single F atom inserted into amorphous Ir₄₅Ta₅₅, averaged over supercells, most stable site in each by r²SCAN (remark: a most stable site has a host atom moved to another place, and a lower one may have been missed; a learned potential made the glass) → d_min(F–host) 2.11 Å, number of nearest neighbours of F 3.3